Compound; Symmetry; System; Theory; Remark; Dissociation barrier of adsorbed CO₂ (r2SCAN) [eV]
cerium palladium arsenide CePdAs; P6₃/mmc; (101̄2) surface; r2SCAN meta-GGA; on (10−12), C next to Ce and Pd, O to Ce; 0.74